Calculated properties

C20H22F4O6S2 in C2 | r2SCAN+rVV10 | elastic constant (C44) 5.5 GPa | elastic constant (C55) 4.6 GPa | elastic constant (C66) 4.1 GPa | elastic constant (C15) 4.8 GPa | elastic constant (C25) 0.2 GPa | elastic constant (C35) 2.1 GPa
LaCuNb2O7Br in P4/mmm | DFT-r2SCAN | shear modulus 57.4 GPa | Young's modulus 154 GPa | Poisson ratio 0.34 | density 5.43 g/cm³ | hydrostatic bulk modulus 154 GPa | universal anisotropy index 1.0
Pd8P2S in C2/m | DFT-r2SCAN | plasma frequency 3.55 eV | rms Fermi velocity 3.71 ×10⁵ m/s | resistivity times mean free path 16.1 ×10⁻¹⁶ Ω m² | lowest plasma frequency 2.67 eV | highest plasma frequency 3.99 eV | resistivity times mean free path along best axis 13.3 ×10⁻¹⁶ Ω m²
Tb(IO3)3 in P21/c | DFT-r2SCAN | mean Bader charge (Tb) 2.32 e | mean Bader charge (I) 2.73 e | mean Bader charge (O) -1.17 e
Cs5TcO4Cl2 in Amm2 | r2SCAN+rVV10 shifted to the HSE06 gap | onset of direct absorption at 1 per μm 2.80 eV | calculated onset above band gap 0.09 eV | onset of direct absorption at 10 per μm 5.69 eV | direct absorption at 589 nm 0.00 per μm | efficiency of an ideal solar cell 0.5 μm thick by direct absorption 6.5 %
Zn2TeO5 in C2/c | DFT-r2SCAN | electrons per atom (filled shells, Zn 3d) 9.9 | band centre from the valence band top (filled shells, Zn 3d) -4.20 eV | electrons per atom (filled shells, Te 5s) 0.7 | band centre from the valence band top (filled shells, Te 5s) -10.00 eV | electrons per atom (filled shells, Te 5p) 1.2 | band centre from the valence band top (filled shells, Te 5p) -5.78 eV
Zr2PdAs2 in P63/mmc | DFT-r2SCAN | formation energy -1.07 eV/atom
SrTi2Pt2 in I4/mmm | DFT-r2SCAN | bulk modulus 110 GPa
Tl3U3PuTe8 in R-3m | r2SCAN+rVV10 | formation energy -0.92 eV/atom
ordered RhIn0.2Al0.8 in P4/mmm | DFT-r2SCAN | elastic constant (C11) 359 GPa | elastic constant (C12) 109 GPa | elastic constant (C13) 145 GPa | elastic constant (C33) 299 GPa | elastic constant (C44) 105 GPa | elastic constant (C66) 103 GPa
Pd5Bi2Se2 in C2/m | DFT-r2SCAN | plasma frequency 3.42 eV | rms Fermi velocity 5.12 ×10⁵ m/s | resistivity times mean free path 22.7 ×10⁻¹⁶ Ω m² | lowest plasma frequency 2.19 eV | highest plasma frequency 4.03 eV | resistivity times mean free path along best axis 17.8 ×10⁻¹⁶ Ω m²
CaAgZnAl in F-43m | DFT-r2SCAN | electrons per atom (filled shells, Ag 4d) 9.8 | band centre from the Fermi level (filled shells, Ag 4d) -5.21 eV | electrons per atom (filled shells, Zn 3d) 10 | band centre from the Fermi level (filled shells, Zn 3d) -7.47 eV | electrons per atom (filled shells, Al 3p) 3.3 | band centre from the Fermi level (filled shells, Al 3p) -2.29 eV
TlMnVF6 in C2 | r2SCAN+U | site moments (Mn) 4.27 μB | site moments (V) 1.55 μB
Y3Pt8Ag in R3m | DFT-r2SCAN | wavelength (dip in reflectance) 700 nm | reflectance (dip in reflectance) 51 %
C15H5BBr2Cl4F2N2O in P-1 | r2SCAN+rVV10 | field gradient Vzz (B) -0.189 ×10²¹ V/m² | field gradient's asymmetry (B) 0.69 | quadrupole coupling size (B) 0.186 MHz | highest NQR line (B) 0.100 MHz | field gradient Vzz (O) 18.4 ×10²¹ V/m² | field gradient's asymmetry (O) 0.91
TlCuPaTe4 in P21/m | DFT-HSE06 | calculated band gap with spin-orbit coupling 0.00 eV